[DFT-r2SCAN] Gd2Nb2O7 (space group Fd-3m, no. 227): ΔEf = -3.25 eV per atom
[r2SCAN+rVV10] ScIrSbTe5 (space group P21/m, no. 11): ΔEf = -0.58 eV per atom
[r2SCAN+rVV10] MgSe (magnesium selenide) (space group I41md, no. 109): ΔEf = -1.01 eV per atom; vs expt.: MgSe (rocksalt, Fm-3m): formation enthalpy -272.3 kJ/mol, or -1.411 eV/atom (298 K)
[DFT-r2SCAN] VWCr2 (space group P-3m1, no. 164): ΔEf = -0.03 eV per atom
[r2SCAN+U+rVV10] (H3O)Fe2O(AsF6)3F2 (space group C2/m, no. 12): ΔEf = -2.13 eV per atom
[r2SCAN+rVV10] Zn3Be2O5 (space group Pna21): ΔEf = -2.18 eV per atom
[r2SCAN+rVV10] SrCaScO3Cl (space group P4/nmm, no. 129): ΔEf = -3.36 eV per atom
[DFT-r2SCAN] CeReRuB6 (space group Imm2, no. 44): ΔEf = -0.50 eV per atom
[r2SCAN+rVV10] GaCrGeS5 (space group P1, no. 1): ΔEf = -0.73 eV per atom
[DFT-r2SCAN] Sr3RuO5 (space group Pcca, no. 54): ΔEf = -2.48 eV per atom
[DFT-r2SCAN] CuFeO(AsO4) (space group Pnnm): ΔEf = -1.31 eV per atom
[r2SCAN+rVV10] NbO(SeO3)F (space group P212121, no. 19): ΔEf = -2.10 eV per atom